{"formula": "lithium niobate-type MgTiO3", "case": "+1% biaxial strain in the (10-10) plane", "xc": "optPBE-vdW", "elastic strain energy [meV per atom]": 1.644, "mean in-plane stress σ_∥ (positive = tensile) [GPa]": 2.751}
{"formula": "YGaSe2", "sg": "Pm, No. 6", "xc": "DFT-PBEsol", "average distance from the Y site to its 9 nearest neighbors [Å]": 2.969}
{"formula": "LiLa2AuO2Se2", "sg": "P-4m2, No. 115", "case": "+2.4% biaxial strain in the (001) plane, other dimensions held", "xc": "DFT-PBEsol", "remark": "doubtful", "static dielectric constant κ": 28.1}
{"formula": "Sc6BiSb2S3", "sg": "C2/m, No. 12", "xc": "PET-MAD-S 1.6 (machine-learned potential)", "E_f [eV per atom]": -1.52}
{"formula": "YInSiGeO7", "sg": "P1, No. 1", "xc": "DFT-r2SCAN", "mean atomic volume [Å³/atom]": 12.9}
{"formula": "TaV3C4", "sg": "Pm-3m, No. 221", "xc": "DFT (LDA)", "density of states within about 0.2 eV of the Fermi energy [states/eV per atom]": 0.526}
{"formula": "SiO2", "sg": "P21/c, No. 14", "case": "-2.4% biaxial strain in the (001) plane", "xc": "DFT-r2SCAN", "lattice parameter a [Å]": 8.338, "unit-cell edge length b [Å]": 4.881, "lattice parameter c [Å]": 9.726, "ρ [g/cm^3]": 2.408, "average nearest-neighbor distance [Å]": 1.611, "shortest Si nearest-neighbour distance [Å]": 1.610, "experimental value": "unstrained SiO2 (amorphous, fused quartz glass): density 2.2 g/cm³ (293 K)"}
{"formula": "Cs2LiInF6", "sg": "P-3m1", "xc": "DFT-r2SCAN", "wavenumber of the lowest-lying optical phonon at the Brillouin zone centre (negative if imaginary) [cm⁻¹]": 44.21}
{"formula": "ordered AgInTe1.5Se0.5", "sg": "C2, No. 5", "xc": "OFR2", "remark": "doubtful: the gap is so narrow that the bands may be inverted", "orientationally averaged effective hole mass (harmonic average) [m₀]": 0.095}
{"formula": "CaAg2Se4", "sg": "I41/a, No. 88", "xc": "TM", "E_f [eV per atom]": -0.48}
{"formula": "ordered Mg0.25Cd0.25Zn0.5Te", "sg": "I-4, No. 82", "xc": "DFT-PBEsol", "orientationally averaged effective hole mass (harmonic average) [m₀]": 0.225, "Hill shear modulus [GPa]": 17.30, "Hill Young's modulus E_H [GPa]": 45.89, "largest normal-mode wavenumber at the simulation cell's Brillouin-zone center [cm⁻¹]": 247.1, "ΔH_mix relative to MgZnTe2 (I-42d) and CdZnTe2 (I-42d) [meV per atom]": 0.405, "ν (Hill average)": 0.326}
{"formula": "NaAgPbCdCl6", "sg": "R3, No. 146", "xc": "DFT-PBEsol", "calculated energy band gap [eV]": 2.88}
{"formula": "InNiSn", "sg": "F-43m, No. 216", "xc": "HSEsol", "B_0 [GPa]": 105}
{"formula": "scheelite-type HfSiO4", "xc": "DFT-r2SCAN", "static dielectric constant κ": 14.0, "experimental value": "HfSiO4 (amorphous): static permittivity 15"}
{"formula": "CsRb2Na3Bi2", "sg": "R-3m", "xc": "DFT-r2SCAN", "electron band mass [m₀]": 0.10}
{"formula": "NbSi5Mo2Ru4", "sg": "I4/mmm, No. 139", "xc": "PET-OMAD-S (machine-learned potential)", "wavenumber of the lowest-lying optical phonon at the Brillouin zone centre (negative if imaginary) [cm⁻¹]": 100.5}